{"compound": "wurtzite BeO", "space_group": "P63mc", "system": "vacancy of O next to a vacancy of O, charge +2, atom: Be with 3 O at 1.59 to 2.06 Å and 1 Be at 2.25 Å, 1.4 Å from the defect", "method": "PBEsol ΔSCF on r²SCAN geometries", "remark": "such values missed their lab check, which had only other elements", "change in beryllium 1s binding energy from its perfect-crystal value [eV]": 1.02}